Simulation summary

Within HSE06 on r²SCAN geometries, a Ga atom (bonded to 5 O; 3.57 Å from the defect) at interstitial H (charge +1; as a hydroxyl; nearest metals In at 2.5 Å, Zn at 2.6 Å, In at 2.6 Å, Zn at 2.7 Å and Ga at 2.9 Å) in underdense amorphous InGaZnO₄ of density 5.53 g/cm³ (remark: such values missed their lab check; a learned potential made the glass; includes a lasting rearrangement of the glass) is found to have a gallium-71 quadrupolar coupling C_Q of 8.8 MHz.

A C atom (in C12H33HfN4; bonded to 3 H and N; 2.3 Å above the adsorbate-free surface's top heavy atom; one of 2 alike) of reacted Hf(NEtMe)4 (turned into C12H33HfN4 (with H from the slab, on O)) on α-quartz SiO2(0001) with 9.7 geminal silanols per nm² (coverage 0.70 per nm²) was studied in r²SCAN ΔSCF on r²SCAN+rVV10 geometries (remark: not checked against measurements; other products may be lower), where its carbon 1s core-level shift (CLS) from the C site with 3 H and one N as nearest neighbours in an isolated Hf(NEtMe)4 molecule equals 0.06 eV, its ΔBE_initial-state(C 1s) vs. C bonded to 3 H and N in Hf(NEtMe)4(g) equals 0.82 eV and its ΔBE_final-state(C 1s) relative to C bonded to 3 H and N in TEMAHf(g) equals -0.76 eV.